Calculated properties

formula	space group	functional	result
GaMgN3Ti	Cc	r2SCAN	static εr 12
InS2Ta	P6_3/mmc	r2SCAN	rms group velocity of electrons at the Fermi energy 4.28 10⁵ m/s; ħω_p,a 3.21 eV; ωp (E ∥ b) 3.21 eV; unscreened plasma frequency along c 2.44 eV